Calculated properties

According to ωB97M-V/SMD//B3LYP-D4, the third transition state in the aqueous oxidation of the Al-As bond of Al(OH)2(H2O)-AsH2 (a cluster model of AlAs) by Br2 (3 further explicit waters, etchant at 1 mol/L, multistep oxidation; at this point: Al-As breaks) has a WBI of the Al–As bond to the leaving group of 0.33, an IAO charge on the central Al atom of 1.47 e and a leaving As atom charge (IAO) of 0.49 e.